Calculated properties

formula, space group, system, method, remark, result
Ba₂CaAs₂, Ibam, -, PET-OMAD-S (machine-learned potential), -, shear modulus (Hill average) 13.50 GPa; Young's modulus (Hill average) 35.68 GPa; Poisson's ratio (Hill average) 0.322; longitudinal speed of sound in a polycrystal 3.398 km/s; transverse speed of sound in a polycrystal 1.743 km/s; elastic Debye temperature 178.2 K
MgMnTeO6, P312, -, PET-OMat-S (machine-learned potential), not the ground state, shear modulus (Hill average) 64.06 GPa; Young's modulus (Hill average) 162.4 GPa; elastic constant C11 276.9 GPa; elastic constant C12 101.3 GPa; elastic constant C13 55.28 GPa; elastic constant C33 143.6 GPa
FePtPdCu, I4̄m2, -, MACE-MPA-0 (machine-learned potential), -, shear modulus (Hill average) 77.99 GPa; Young's modulus (Hill average) 206.1 GPa; elastic constant C11 262.0 GPa; elastic constant C12 140.5 GPa; elastic constant C13 167.9 GPa; elastic constant C33 253.1 GPa
MgSn3S2Se2, R-3m, -, SevenNet-l3i5 (machine-learned potential), -, shear modulus (Hill average) 21.22 GPa; Young's modulus (Hill average) 56.11 GPa; elastic constant C11 73.14 GPa; elastic constant C12 39.66 GPa; elastic constant C13 42.21 GPa; elastic constant C33 78.88 GPa
TlSbF₆, R3̄m, initialized in the C2/m phase, DFT-PBEsol, -, shear modulus (Hill average) 7.20 GPa; Young's modulus (Hill average) 19.21 GPa; elastic constant C11 32.60 GPa; elastic constant C12 16.87 GPa; elastic constant C13 10.30 GPa
Co4PtCu, P-6, -, DFT-PBEsol, -, shear modulus (Hill average) 90.86 GPa; Young's modulus (Hill average) 241.0 GPa; elastic constant C11 367.6 GPa; elastic constant C12 201.4 GPa; elastic constant C13 134.6 GPa; elastic constant C33 404.2 GPa
SrAl₂S₄, I422, -, DFT-PBEsol, -, shear modulus (Hill average) 25.00 GPa; Young's modulus (Hill average) 62.05 GPa; elastic constant C11 61.60 GPa; elastic constant C12 22.22 GPa; elastic constant C13 20.07 GPa
LuPo, P63/mmc, -, PET-MAD-S 1.6 (machine-learned potential), -, shear modulus (Hill average) 24.90 GPa; Young's modulus (Hill average) 64.01 GPa; elastic constant C11 73.92 GPa; elastic constant C12 33.13 GPa; elastic constant C13 35.77 GPa; elastic constant C33 93.17 GPa
LuI₃O₉, P2₁/c, cell parameters taken from EuI₃O₉, CHGNet 0.3.0 (machine-learned potential), -, shear modulus (Hill average) 13.13 GPa; Young's modulus (Hill average) 31.24 GPa; Poisson's ratio (Hill average) 0.189; longitudinal speed of sound in a polycrystal 2.497 km/s; transverse speed of sound in a polycrystal 1.546 km/s; elastic Debye temperature 200.3 K
V₃Fe₄, I4/mmm, -, MACE-MPA-0 (machine-learned potential), -, shear modulus (Hill average) 81.44 GPa; Young's modulus (Hill average) 211.2 GPa; elastic constant C11 250.5 GPa; elastic constant C12 134.5 GPa; elastic constant C13 126.5 GPa; elastic constant C33 282.9 GPa
Ni₃AuSn₂, P6/mmm, -, PET-OMat-S (machine-learned potential), -, shear modulus (Hill average) 50.16 GPa; Young's modulus (Hill average) 132.5 GPa; elastic constant C11 187.8 GPa; elastic constant C12 112.6 GPa; elastic constant C13 73.29 GPa; elastic constant C33 216.0 GPa
Ce₃LuTe₂SeS, Pm, -, MACE-MPA-0 (machine-learned potential), -, shear modulus (Hill average) 32.90 GPa; Young's modulus (Hill average) 83.28 GPa; Poisson's ratio (Hill average) 0.266; longitudinal speed of sound in a polycrystal 3.751 km/s; transverse speed of sound in a polycrystal 2.119 km/s; elastic Debye temperature 233.2 K
Ag₃VSSe₃, R3m, -, PET-OMat-S+D3(BJ) (machine-learned potential), -, shear modulus (Hill average) 7.68 GPa; Young's modulus (Hill average) 20.81 GPa; elastic constant C11 31.08 GPa; elastic constant C12 15.43 GPa; elastic constant C13 22.46 GPa; elastic constant C33 36.69 GPa
Mg₂Zn₂S₃Se, Cmm2, -, DFT-PBEsol, -, shear modulus (Hill average) 23.05 GPa; Young's modulus (Hill average) 61.78 GPa; Poisson's ratio (Hill average) 0.340; longitudinal speed of sound in a polycrystal 5.293 km/s; transverse speed of sound in a polycrystal 2.604 km/s
SrZn₂Te₃, P3̄m1, -, PET-OMat-S (machine-learned potential), -, shear modulus (Hill average) 16.52 GPa; Young's modulus (Hill average) 43.90 GPa; elastic constant C11 61.73 GPa; elastic constant C12 34.14 GPa; elastic constant C13 29.62 GPa; elastic constant C33 75.47 GPa
Cs₃SO₄F, I4/mcm, -, DFT (r2SCAN), -, shear modulus (Hill average) 13.61 GPa; Young's modulus (Hill average) 35.18 GPa; elastic constant C11 40.37 GPa; elastic constant C12 19.65 GPa; elastic constant C13 21.21 GPa
Al₂PAs, R3m, -, GFN1-xTB (tight binding), -, shear modulus (Hill average) 33.52 GPa; Young's modulus (Hill average) 86.51 GPa; elastic constant C11 122.0 GPa; elastic constant C12 47.38 GPa; elastic constant C13 38.23 GPa; elastic constant C33 127.6 GPa
CoPtPd₂, I4̄m2, -, PET-OMat-S (machine-learned potential), -, shear modulus (Hill average) 66.31 GPa; Young's modulus (Hill average) 176.1 GPa; elastic constant C11 218.8 GPa; elastic constant C12 146.1 GPa; elastic constant C13 143.4 GPa; elastic constant C33 232.0 GPa
WCuAl, Imma, -, DFT (r2SCAN), -, shear modulus (Hill average) 137.5 GPa; Young's modulus (Hill average) 341.2 GPa; Poisson's ratio (Hill average) 0.241; longitudinal speed of sound in a polycrystal 5.946 km/s; transverse speed of sound in a polycrystal 3.475 km/s; elastic Debye temperature 483.9 K
TiNiSi₄, F222, -, MACE-MPA-0 (machine-learned potential), -, shear modulus (Hill average) 54.42 GPa; Young's modulus (Hill average) 143.3 GPa; Poisson's ratio (Hill average) 0.317; longitudinal speed of sound in a polycrystal 6.595 km/s; transverse speed of sound in a polycrystal 3.416 km/s; elastic Debye temperature 484.3 K
Sc₄FeCu₃, Pmmm, -, MACE-MPA-0 (machine-learned potential), -, shear modulus (Hill average) 44.29 GPa; Young's modulus (Hill average) 113.5 GPa; Poisson's ratio (Hill average) 0.281; longitudinal speed of sound in a polycrystal 5.256 km/s; transverse speed of sound in a polycrystal 2.899 km/s; elastic Debye temperature 375.6 K
Mg₃Cu₃Bi₄, P4̄3m, -, PET-OMat-S (machine-learned potential), -, shear modulus (Hill average) 1.81 GPa; Young's modulus (Hill average) 5.35 GPa; elastic constant C11 45.53 GPa; elastic constant C12 41.08 GPa; elastic constant C44 1.57 GPa; Poisson's ratio (Hill average) 0.479
Li₂HgSiS₂Se₂, Ama2, -, PET-OMat-S (machine-learned potential), -, shear modulus (Hill average) 15.85 GPa; Young's modulus (Hill average) 41.17 GPa; highest zone-centre vibration of the computed cell 478.2 cm⁻¹; energy relative to the Fmm2 order 13.16 meV/atom; Poisson's ratio (Hill average) 0.299; longitudinal speed of sound in a polycrystal 3.650 km/s
PdRu₈, I4/mmm, -, MACE-MPA-0 (machine-learned potential), -, shear modulus (Hill average) 175.3 GPa; Young's modulus (Hill average) 434.6 GPa; elastic constant C11 511.7 GPa; elastic constant C12 118.6 GPa; elastic constant C13 194.3 GPa; elastic constant C33 466.6 GPa
Nb4Zn3, P6/mmm, on the lattice of Nb4Al3, PET-OMAD-S (machine-learned potential), -, shear modulus (Hill average) 73.99 GPa; Young's modulus (Hill average) 186.6 GPa; elastic constant C11 212.7 GPa; elastic constant C12 89.92 GPa; elastic constant C13 71.65 GPa; elastic constant C33 282.3 GPa
GaAl4Sb2As3, I-4m2, -, MACE-MPA-0 (machine-learned potential), -, shear modulus (Hill average) 29.12 GPa; Young's modulus (Hill average) 76.01 GPa; elastic constant C11 109.0 GPa; elastic constant C12 29.33 GPa; elastic constant C13 54.46 GPa; elastic constant C33 90.99 GPa
CrCo₄, I4/m, -, MEAM (force field), -, shear modulus (Hill average) 65.09 GPa; Young's modulus (Hill average) 175.6 GPa; elastic constant C11 270.3 GPa; elastic constant C12 158.2 GPa; elastic constant C13 154.2 GPa; elastic constant C33 263.9 GPa
Ti6Ga2O, Fm-3m, -, SG4, -, shear modulus (Hill average) 59.75 GPa; Young's modulus (Hill average) 157.9 GPa; elastic constant C11 184.9 GPa; elastic constant C12 128.2 GPa; elastic constant C44 97.93 GPa; Poisson's ratio (Hill average) 0.321
WCu₃, Immm, -, EAM (force field), -, shear modulus (Hill average) 40.45 GPa; Young's modulus (Hill average) 111.3 GPa; Poisson's ratio (Hill average) 0.376; longitudinal speed of sound in a polycrystal 4.175 km/s; transverse speed of sound in a polycrystal 1.861 km/s; elastic Debye temperature 263.8 K
CuAu-type CuInS₂, -, -, DFT-PBEsol, -, shear modulus (Hill average) 26.38 GPa; Young's modulus (Hill average) 70.97 GPa; elastic constant C11 124.2 GPa; elastic constant C12 41.66 GPa; elastic constant C13 64.95 GPa; elastic constant C33 96.63 GPa
Sc₃Au₂Zn₂Ge₂, Cm, -, SevenNet-0 (machine-learned potential), -, shear modulus (Hill average) 22.49 GPa; Young's modulus (Hill average) 62.58 GPa; Poisson's ratio (Hill average) 0.391; longitudinal speed of sound in a polycrystal 3.928 km/s; transverse speed of sound in a polycrystal 1.660 km/s; elastic Debye temperature 212.4 K
K₂HgGeSe₄, I4̄2m, -, DFT-PBEsol, -, shear modulus (Hill average) 10.88 GPa; Young's modulus (Hill average) 28.20 GPa; elastic constant C11 38.43 GPa; elastic constant C12 13.92 GPa; elastic constant C13 9.66 GPa